formula; space group; method; formation energy [eV atom⁻¹]
monoclinic Sr2Ca2SnS5; C2/m; r²SCAN; -2.02